Calculated properties

Calculations on CaPdCu4 (F-43m) with DFT-r2SCAN yield an incompressibility of 113 GPa.
Calculations on ScHfZr$_2$ (R3m, #160) with DFT-r2SCAN yield a hyperbolic bandwidth of 0.00 eV and an avg. Im ε$_{inter}$ for λ from 800 to 2500 nm of 45.
With DFT-r2SCAN, we obtain for niobium indium carbide MAX phase a principal component of the electric field gradient at the niobium site of 3.92 ×10²¹ V/m², an asymmetry parameter η of the Nb EFG tensor of 0.00, a magnitude of the Nb quadrupole coupling constant of 30.3 MHz, a highest-frequency Nb NQR line of 5.06 MHz, a principal component of the electric field gradient at the indium site of -21.1 ×10²¹ V/m² and an asymmetry parameter η of the In EFG tensor of 0.00.
Calculations on Tl$_2$PbNp$_3$O$_{12}$ (C2/m, #12) with r2SCAN+U yield a mean Bader atomic volume of thallium of 31.1 Å^3, a mean Bader atomic volume of lead of 20.6 Å^3, a mean Bader atomic volume of neptunium of 13.7 Å^3 and a mean Bader atomic volume of oxygen of 15.4 Å^3.
With r2SCAN+U, we obtain for InVF$_6$ (R$\bar{3}$, #148) an E_above_hull of 1 meV/atom and a ρ$_{calc}$ of 4.28 g/cm³.
With r2SCAN+rVV10, we obtain for K$_3$Pu$_3$SbS$_8$ (R$\bar{3}$m, #166) a nearest-neighbour Sb–S distance of 2.75 Å, a nearest-neighbour Pu–S distance of 2.76 Å and a nearest-neighbour K–S distance of 3.17 Å.
Calculations on BiCuZrS$_4$ (Imma, #74) with DFT-r2SCAN yield an E_above_hull of 17 meV/atom, an E$_{coh}$ of 4.35 eV/atom, a ρ$_{calc}$ of 5.23 g/cm³ and a ΔE$_f$ with SOC of -0.916 eV/atom.
Calculations on MnGaO$_3$ (Cmcm, #63) with r2SCAN+U yield a rigidity modulus of 79.3 GPa, an E-modulus of 208 GPa, a Poisson coefficient of 0.31, a ρ$_{calc}$ of 5.46 g/cm³, a bulk modulus under hydrostatic loading of 183 GPa and a universal elastic anisotropy index of 0.62.
In experiments on Ca2Mn(PO4)2·2H2O (P-1), the density is 3.095 g/cm³ (fairfieldite, single crystal, calculated from X-ray cell). With r2SCAN+U, we obtain for Ca2Mn(PO4)2·2H2O (P-1) a rigidity modulus of 42.0 GPa, an E-modulus of 108 GPa, a Poisson coefficient of 0.29, a ρ$_{calc}$ of 3.11 g/cm³, a bulk modulus under hydrostatic loading of 83.8 GPa and a universal elastic anisotropy index of 0.49.
Calculations on BaSn2F10 (C2/c) with DFT-r2SCAN yield an average electron effective mass of 0.69 m0.
Calculations on ZrOSe (P2$_1$3, #198) with DFT-r2SCAN yield a mean atomic volume of 16.6 Å^3/atom.
Calculations on Ba$_2$Bi$_2$Se$_5$ (P$\bar{3}$m1, #164) with r2SCAN+rVV10 yield an incompressibility of 37 GPa.